- antimony on Si sites in the B20 CoSi(001) / N-terminated TiN(111) coincidence interface, 1 solute per 1.15 nm², 6:15 surface unit cell match, twist angle 0°, TiN strain 1.5% and -2.4%: RPBE (remark: the same calculation in r2SCAN missed its lab check; an idealized interface, with no sites tried inside the TiN; the host has moments that may be an artifact; the interface was relaxed in a higher electronic state) Rice-Wang change in the work of separation per solute atom (negative if embrittling) (solute on the TiN fracture surface) -0.03 eV
- platinum at the coincidence-lattice interface of copper (111) with the titanium-terminated (111) face of TiN, 1 solute per 0.66 nm², 4:3 surface unit cell match, twist angle 30°, TiN strain -2.4% and -2.4%: RPBE (remark: the same calculation in r2SCAN missed its lab check; an idealized interface, with no sites tried inside the TiN; the conductor would break within itself first) Rice-Wang change in the work of separation per solute atom (negative if embrittling) (solute on the TiN fracture surface) -0.28 eV
- interfacial Bi at coincident Cu(111)/w-AlN(0001) (Al-terminated), 1 solute per 0.72 nm², 13:9 surface unit cell match, twist angle 13.9°, AlN strain -2.2% and -2.2%: RPBE (remark: the same calculation in r2SCAN missed its lab check; an idealized interface, with no sites tried inside the AlN; the conductor would break within itself first; includes a transfer of charge that parted faces wouldn't have) Rice-Wang change in the work of separation per solute atom (negative if embrittling) (solute on the AlN fracture surface) -3.03 eV
- Ru_Si at the (101) twin boundary of MnP-type NiSi, area per solute atom of 1.01 nm²: RPBE (remark: not checked against measurements; may depend strongly on the coverage; the fracture surfaces are metastable) Rice-Wang change in the work of separation per solute atom (negative if embrittling) (solute at its most stable site on either fracture surface) -0.81 eV
- Pt at the coincidence interface of Mo(110) with β-Si3N4(0001), one solute atom per 1.05 nm², matched at 15:2 surface cells, rotated by 19.5°, Si3N4 strained by 3.6% and 1.5%: RPBE (remark: the same calculation in r2SCAN missed its lab check; an idealized interface, with no sites tried inside the Si3N4; the fracture surfaces are metastable; the parted face has a broken bond, near which the guest sits; includes a transfer of charge that parted faces wouldn't have) Rice-Wang change in the work of separation per solute atom (negative if embrittling) (solute on the Si3N4 fracture surface) 1.02 eV
- Co at the coherent Rh(111)/Ru(0001) interface, areal solute density 1/0.75 nm⁻², commensurate 1:1 surface cells, θ = 0°, ε(Ru) = -0.6%, -0.6%: RPBE (remark: the same calculation in r2SCAN missed its lab check; an idealized interface, with no sites tried inside the Ru; the conductor would break within itself first) Rice-Wang change in the work of separation per solute atom (negative if embrittling) (solute on the Rh fracture surface) -0.22 eV
- substitutional Ni on the Sc site at the Σ5 (310)[001] symmetric tilt grain boundary in L1₂-ordered Al<sub>3</sub>Sc, area per solute atom of 1.06 nm²: DFT (r2SCAN) (remark: not checked against measurements) Rice-Wang change in the work of separation per solute atom (negative if embrittling) (solute at its most stable site on either fracture surface) -0.10 eV, change in the work of separation per area (solute at its most stable site on either fracture surface) -0.02 J/m², free-surface segregation energy from a substitutional site in bulk Al3Sc (negative if bound) (solute at its most stable site on either fracture surface) -1.33 eV
- Al at the Σ11 (113)[1-10] symmetric tilt grain boundary in fcc Au, one solute atom per 0.71 nm²: DFT (r2SCAN) (remark: only its sign was checked against measurements; a lower, rearranged form isn't counted) Rice-Wang change in the work of separation per solute atom (negative if embrittling) (solute at its most stable site on either fracture surface) -0.14 eV, change in the work of separation per area (solute at its most stable site on either fracture surface) -0.03 J/m²
- Ni-site Mn at the Σ11 symmetric tilt grain boundary with (113) boundary plane and [1-10] tilt axis in fluorite NiSi<sub>2</sub>, area per solute atom of 0.72 nm²: DFT-PBEsol (remark: not checked against measurements; the cut leaves faces that lie above the crystal's plain ones) Rice-Wang change in the work of separation per solute atom (negative if embrittling) (solute at its most stable site on either fracture surface) 1.18 eV
- interfacial Sn at coincident Mo(110)/w-AlN(000-1) (N-terminated), 1 solute per 0.84 nm², 6:5 surface unit cell match, twist angle 19.5°, AlN strain 1.4% and -0.6%: RPBE (remark: the same calculation in r2SCAN missed its lab check; an idealized interface, with no sites tried inside the AlN; includes a transfer of charge that parted faces wouldn't have) Rice-Wang change in the work of separation per solute atom (negative if embrittling) (solute on the AlN fracture surface) -3.57 eV
- ruthenium at the coincidence-lattice interface of rhodium (111) with the nitrogen-terminated (111) face of TiN, 1 solute per 1.00 nm², 16:13 surface unit cell match, twist angle 13.9°, TiN strain -0.4% and -0.4%: RPBE (remark: the same calculation in r2SCAN missed its lab check; an idealized interface, with no sites tried inside the TiN) Rice-Wang change in the work of separation per solute atom (negative if embrittling) (solute on the TiN fracture surface) 0.94 eV
- Zr substituting for Al at the (112)[1-10] symmetric tilt grain boundary in θ-CuAl2, one solute atom per 0.83 nm²: DFT-PBEsol (remark: not checked against measurements; the fracture surfaces are metastable) Rice-Wang change in the work of separation per solute atom (negative if embrittling) (solute at its most stable site on either fracture surface) 0.30 eV
- Ti substituting for Al at the coincidence interface of RuAl(110) with Ti-terminated TiN(111), 1 solute per 1.64 nm², 13:21 surface unit cell match, twist angle 11.3°, TiN strain 1.7% and -1.2%: DFT-PBEsol (remark: the same calculation in r2SCAN missed its lab check; an idealized interface, with no sites tried inside the TiN; the conductor would break within itself first) Rice-Wang change in the work of separation per solute atom (negative if embrittling) (solute on the RuAl fracture surface) -0.08 eV
- Li-segregated Cu(111)/Ru(0001) coincidence interface, areal solute density 1/0.72 nm⁻², commensurate 13:12 surface cells, θ = 16.1°, ε(Ru) = -2.7%, -2.7%: DFT (r2SCAN) (remark: this method missed its lab check; an idealized interface, with no sites tried inside the Ru; the conductor would break within itself first) Rice-Wang change in the work of separation per solute atom (negative if embrittling) (solute on the Cu fracture surface) -0.65 eV, change in the work of separation per area (solute on the Cu fracture surface) -0.14 J/m²
- nickel at the coincidence-lattice interface of copper (111) with the oxygen-terminated (0001) face of α-quartz SiO<sub>2</sub>, 1 solute per 0.66 nm², 4:1 surface unit cell match, twist angle 0°, SiO<sub>2</sub> strain 2.8% and 2.8%: DFT (r2SCAN) (remark: this method missed its lab check; an idealized interface, with no sites tried inside the SiO2; the conductor would break within itself first; the bare oxygen-rich face may have a lower form) Rice-Wang change in the work of separation per solute atom (negative if embrittling) (solute on the Cu fracture surface) -0.08 eV, change in the work of separation per area (solute on the Cu fracture surface) -0.02 J/m²
- Cu substituting for Sc at the coincidence interface of Al3Sc(111) with Si-terminated 3C-SiC(111), one solute atom per 1.16 nm², matched at 4:13 surface cells, rotated by 13.9°, SiC strained by 4.1% and 4.1%: DFT-PBEsol (remark: the same calculation in r2SCAN missed its lab check; an idealized interface, with no sites tried inside the SiC; the conductor would break within itself first) Rice-Wang change in the work of separation per solute atom (negative if embrittling) (solute on the Al3Sc fracture surface) 0.80 eV